DFT results

NHNH adsorbed on the Rh (100) facet / detailed balance with unit sticking on rev-vdW-DF2 (remark: this method missed its lab check on binding energies) / log10(k_des/s⁻¹) at 200 °C: -14.6 / log10(k_des/s⁻¹) at 300 °C: -9.0 / log10(k_des/s⁻¹) at 400 °C: -5.1
PH3 on the (101) face of Al/Cu-terminated θ-CuAl2 / detailed balance with unit sticking on rev-vdW-DF2 (remark: this method missed its lab check on binding energies) / log10(k_des/s⁻¹) at 200 °C: 9.9 / log10(k_des/s⁻¹) at 300 °C: 10.9 / log10(k_des/s⁻¹) at 400 °C: 11.5
Al(CH3)3 adsorbed on Al/Cu-terminated η2-CuAl(001) (axes b < c < a) / detailed balance with unit sticking on r2SCAN+rVV10//rev-vdW-DF2 (remark: the same calculation in rev-vdW-DF2 missed its lab check on binding energies) / log10(k_des/s⁻¹) at 200 °C: 2.9 / log10(k_des/s⁻¹) at 300 °C: 5.6 / log10(k_des/s⁻¹) at 400 °C: 7.4
Al(CH3CH(CH2)CH3)F2 adsorbed on Al-terminated NiAl(100) / detailed balance with unit sticking on r2SCAN+rVV10//rev-vdW-DF2 (remark: the same calculation in rev-vdW-DF2 missed its lab check on binding energies) / log10(k_des/s⁻¹) at 200 °C: -13.2 / log10(k_des/s⁻¹) at 300 °C: -7.8 / log10(k_des/s⁻¹) at 400 °C: -4.0
CH3C(CH2)NCH2 adsorbate on a Ni/Si-terminated NiSi(010) slab (bulk axes b < a < c) / detailed balance with unit sticking on r2SCAN+rVV10//rev-vdW-DF2 (remark: the same calculation in rev-vdW-DF2 missed its lab check on binding energies) / log10(k_des/s⁻¹) at 200 °C: -22.6 / log10(k_des/s⁻¹) at 300 °C: -15.3 / log10(k_des/s⁻¹) at 400 °C: -10.2
adsorbed Ni(CH2CHCH2)2 on Al-terminated Ni2Al3(10-11) / detailed balance with unit sticking on optB88-vdW//rev-vdW-DF2 (remark: the same calculation in rev-vdW-DF2 missed its lab check on binding energies; some starts fell apart, so it may be short-lived) / log10(k_des/s⁻¹) at 200 °C: -19.7 / log10(k_des/s⁻¹) at 300 °C: -13.3 / log10(k_des/s⁻¹) at 400 °C: -8.9